First-principles data

## ionizing electron–W(OH)2 collision in the gas phase that yields the W(OH) cation, a neutral OH fragment and 2 free electrons
ωB97M-V//ωB97X-D3(BJ) results
remark: not checked against measurements; a ground state's spin is unsure
0 K thermochemical threshold energy: 12.94 eV

## amorphous In-Ga-Zn-O (In:Ga:Zn = 2:3:1), Ga atom (bonded to 4 O at 1.80 to 1.89 Å) (the lower in coupling of 2 such), pristine, quenched model 1
DFT (r2SCAN) results
remark: such values missed their lab check; a learned potential made the glass
⁷¹Ga QCC (C_Q): 14.6 MHz
electric-field-gradient (EFG) asymmetry η: 0.61